Calculated properties

1. ZnTi3N2 (P63/mmc), dilute O solute: r²SCAN solution energy of O on the N site -4.56 eV, E_sol(O_N) at the solubility limit 0.53 eV, O_N defect relaxation volume ΔV_rel -0.9 Å³